Calculated properties

[DFT (r2SCAN)] tetragonal Ba2CuTeO6 in I4/mmm, #139, H_i⁰ defect, 30 atoms per supercell: density of states within about 0.4 eV of the Fermi level = 0.138 states/eV per atom, spin polarisation near the Fermi level = -48.21 %, net spin moment of the cell = 1.543 μB, largest spin moment on one atom = 0.558 μB
[DFT (PBEsol)] tetragonal BaMg2AgIn in I4mm, #107: density of states within about 0.4 eV of the Fermi level = 0.704 states/eV per atom
[PET-OMat-S (machine-learned potential)] Fe5Sb4 in I4/m, (110) surface, 6.5 Å film: surface energy = 0.37 J/m2
[LAK] cubic ordered Ba0.5Sr0.5Al2 in F-43m, #216, V_Al⁰ defect, 24-atom supercell, referenced to the pure elements (remark: doubtful: it includes the strain energy of another functional's geometry): formation energy = 0.99 eV
[hybrid DFT (HSE06)] monoclinic Ga4TaNb3O16 in C2, #5: density = 6.503 g/cm³, mean distance to the nearest neighbour = 1.916 Å, lattice constant a = 9.204 Å, lattice constant b = 11.15 Å, lattice constant c = 6.727 Å, β of the conventional cell = 132.6 °
[DFT (PBEsol)] Ba8Sr4O11N in C2: largest spin moment on one atom = 0.775 μB
[rVV10] orthorhombic ordered Mo0.5W0.5Se3 in Amm2, #38: density of states within about 0.4 eV of the Fermi level = 0.575 states/eV per atom, shear modulus (Hill average) = 20.83 GPa, Young's modulus (Hill average) = 52.15 GPa, highest zone-centre vibration of the computed cell = 333.7 cm⁻¹, energy of mixing from MoSe3 and WSe3 in the Cmcm structure = 1.480 meV/atom, Poisson's ratio (Hill average) = 0.252
[HISS] monoclinic Zr2TiMoC4 in C2/m, #12, Zr_Ti⁰ defect, 32 atoms per supercell: density of states within about 0.4 eV of the Fermi level = 0.252 states/eV per atom
[DFT (PBEsol)] tetragonal La2PdCu3As4 in P-4m2, #115, Pd_Cu⁰ defect (5-fold site), 30 atoms per supercell: density of states within about 0.4 eV of the Fermi level = 0.330 states/eV per atom
[DFT (PBEsol)] Al, (001)-cut slab, t ≈ 12 Å, outermost Al atoms replaced with Nb: work function = 5.06 eV
[BEEF-vdW] hexagonal Ti4SnC2P(11-20) surface in P-6m2, #187, 7.9 Å thick film (remark: doubtful: it includes the strain energy of another functional's geometry): surface energy = 2.15 J/m2
[hybrid DFT (HSE06)] cubic TiTaWMo in F-43m, #216: density of states within about 0.4 eV of the Fermi level = 0.988 states/eV per atom
[PET-OMat-S (machine-learned potential)] ZrPd4Al3 in R-3m, (10-10) surface, 3.8 Å film: surface energy = 1.48 J/m2
[DFT (r2SCAN)] hexagonal RuZn2Si(10-10) surface in P63/mmc, #194, 10.3 Å thick film: surface energy = 1.96 J/m2
[DFT (r2SCAN)] tetragonal MnAgIn2Te4 in I-42m, #121, Mo_Mn defect, on 1 of 4 sublattice sites: density of states within about 0.4 eV of the Fermi level = 0.335 states/eV per atom, spin polarisation near the Fermi level = -30.26 %, net spin moment of the cell = 16.77 μB, largest spin moment on one atom = 4.450 μB
[r2SCAN+D3(BJ)] monoclinic HfPtSe3Te in Cm, #8, two-dimensional crystal, 1 layer thick: cleavage energy = 0.45 J/m2
[DFT (r2SCAN)] ZrTiAg, (101)-cut slab, t ≈ 10 Å, outermost Ag atoms replaced with Li: density of states within about 0.2 eV of the Fermi level = 0.815 states/eV per atom, spin polarisation near the Fermi level = 14.59 %, largest spin moment on one atom = 1.140 μB
[DFT (PBEsol)] CoAl6 in P-1: density of states within about 0.4 eV of the Fermi level = 0.424 states/eV per atom
[r2SCAN+SOC] monoclinic Cs2SrPb2Se4 in C2/m, #12, Se_Pb⁰ defect, 27-atom supercell, referenced to the pure elements (remark: doubtful: it includes the strain energy of another functional's geometry): formation energy = 1.40 eV
[PBEsol+DMFT] orthorhombic ordered Hf0.5Ti0.5O2 in Pnc2, #30, Pd_Ti defect, on 1 of 4 sublattice sites: largest lasting moment of a d shell in the paramagnet = 0.040 μB, largest instantaneous moment of a d shell = 1.102 μB
[hybrid DFT (HSE06)] cubic WCr4Al in F-43m, #216, He_i⁰ defect, 24-atom supercell, referenced to the pure elements (remark: doubtful: it includes the strain energy of another functional's geometry): formation energy = 5.13 eV
[TASK] tetragonal YAgSe2(001) surface in P-421m, #113, 4.3 Å thick film: calculated band gap = 3.54 eV
[hybrid DFT (HSE06)] orthorhombic Ga6As5Sb in Pmm2, #25, Si_As defect (site 2 of 3), on 1 of 20 sublattice sites: calculated widest gap near the Fermi level = 0.865 eV, calculated gap between filled and empty levels = 0.000 eV
[N12] tetragonal Ca2Rh4InGa3 in P-4m2, #115, V_Ga⁰ defect (5-fold site), 30 atoms per supercell: density of states within about 0.4 eV of the Fermi level = 0.502 states/eV per atom